## TaWS3Se (space group Pm)
MACE-MPA-0 (machine-learned potential) results
remark: doubtful: it includes the strain energy of another functional's geometry
energy of formation: -0.86 eV/atom

## Hf3FeRh2 (space group P4/mmm)
HSE06 results
remark: doubtful: it includes the strain energy of another functional's geometry
energy of formation: -0.68 eV/atom

## Sc4Au3In (space group R-3m)
SOGGA results
remark: doubtful: it includes the strain energy of another functional's geometry
energy of formation: -0.71 eV/atom

## HfZr4SSe9 (space group Cm)
PET-MAD-S 1.6+D3(BJ) (machine-learned potential) results
energy of formation: -1.60 eV/atom